Within r²SCAN+rVV10, a Hf monomer on Cu(110) (remark: this method missed its lab check on metal adatoms; one such structure, met by chance) is found to have an E_ads relative to the isolated atom, incorporated or surface-restructured configuration of -6.148 eV. Within r²SCAN+rVV10, a single Cu adatom on clean Si(100)-p(2×2) with buckled dimers (remark: this method missed its lab check on metal adatoms; may depend on the cell and k-mesh; one such structure, met by chance) is found to have an E_ads relative to the isolated atom, incorporated or surface-restructured configuration of -3.735 eV. a single C adatom on monolayer 1T-SnS2 was studied in r²SCAN+rVV10 (remark: not checked against measurements; one such structure, met by chance), where its E_ads relative to the isolated atom, incorporated or surface-restructured configuration equals -4.352 eV.